First-principles data

## tantalum hemicarbide in P-3m1, Cu in solid solution, Δμ_i ≤ 0 and vacancy E_f ≥ 0 as the only bounds on the rich limits, no limits from other compounds
PBEsol on r2SCAN geometries results
remark: the same calculation in r2SCAN missed its lab check
Q (V_Ta mechanism, equilibrium, Ta-rich, from the most stable site): 7.86 eV
equilibrium activation energy for diffusion by the Ta vacancy mechanism, relative to its most stable site (C-rich limit): 6.86 eV

## tantalum nitride in P-6m2, Ni in solid solution, Δμ_i ≤ 0 and vacancy E_f ≥ 0 as the only bounds on the rich limits, no limits from other compounds
PBEsol on r2SCAN geometries results
remark: the same calculation in r2SCAN missed its lab check; this route is in doubt
Q (V_Ta mechanism, equilibrium, Ta-rich, from the most stable site): 6.26 eV
equilibrium activation energy for diffusion by the Ta vacancy mechanism, relative to its most stable site (N-rich limit): 3.60 eV

## tantalum disilicide in P6222, Ag in solid solution, Δμ_i ≤ 0 and vacancy E_f ≥ 0 as the only bounds on the rich limits, no limits from other compounds
optB86b-vdW on r2SCAN geometries results
remark: the same calculation in r2SCAN missed its lab check; this route is in doubt
Q (V_Ta mechanism, equilibrium, Ta-rich, from the most stable site): 10.83 eV
equilibrium activation energy for diffusion by the Ta vacancy mechanism, relative to its most stable site (Si-rich limit): 7.43 eV

## ditantalum nitride in P-31m, Ni in solid solution, Δμ_i ≤ 0 and vacancy E_f ≥ 0 as the only bounds on the rich limits, no limits from other compounds
optB86b-vdW on r2SCAN geometries results
remark: the same calculation in r2SCAN missed its lab check
Q (V_Ta mechanism, equilibrium, Ta-rich, from the most stable site): 5.49 eV
equilibrium activation energy for diffusion by the Ta vacancy mechanism, relative to its most stable site (N-rich limit): 3.94 eV

## tantalum carbide in Fm-3m, Li in solid solution, Δμ_i ≤ 0 and vacancy E_f ≥ 0 as the only bounds on the rich limits, no limits from other compounds
optB86b-vdW on r2SCAN geometries results
remark: the same calculation in r2SCAN missed its lab check; may not be converged with the cell's size; this route is in doubt
Q (V_Ta mechanism, equilibrium, Ta-rich, from the most stable site): 8.01 eV
equilibrium activation energy for diffusion by the Ta vacancy mechanism, relative to its most stable site (C-rich limit): 7.41 eV

## Ta4N3 in I4/mmm, Al in solid solution, ordered compound, chemical-potential bounds set by the pure elements or by vacancy formation energy reaching zero, other compounds ignored
r2SCAN results
remark: this method missed its lab check
Q (V_Ta mechanism, equilibrium, Ta-rich, from the most stable site): 4.17 eV
equilibrium activation energy for diffusion by the Ta vacancy mechanism, relative to its most stable site (N-rich limit): 3.88 eV